Calculated properties

1. NiIr2Si2 [P-3m1]: r²SCAN electronic density of states near the Fermi level (within about 0.4 eV) 0.438 states/eV per atom
2. Ba$_2$AgIrS$_4$ [#12], 1 + 1 superlattice: GGA-PBEsol electronic density of states near the Fermi level (within about 0.4 eV) 0.737 states/eV per atom, arithmetic mean of the Voigt and Reuss shear moduli 20.39 GPa, E$_{VRH}$ 53.30 GPa, maximum phonon frequency at Γ (simulation cell) 348.1 cm⁻¹, Poisson's ratio (Voigt–Reuss–Hill average) 0.307, longitudinal sound speed in the polycrystalline material 3.513 km s⁻¹
3. TaNbAl$_6$ [#129], 2 + 2 superlattice: HSE electronic density of states near the Fermi level (within about 0.4 eV) 0.110 states/eV per atom, arithmetic mean of the Voigt and Reuss shear moduli 116.1 GPa, E$_{VRH}$ 272.6 GPa, Poisson's ratio (Voigt–Reuss–Hill average) 0.174, longitudinal sound speed in the polycrystalline material 7.146 km s⁻¹, transverse sound velocity v$_t$ of the polycrystalline aggregate 4.490 km s⁻¹
4. HfTiTe$_4$ [#10]: rev-vdW-DF2 electronic density of states near the Fermi level (within about 0.4 eV) 0.455 states/eV per atom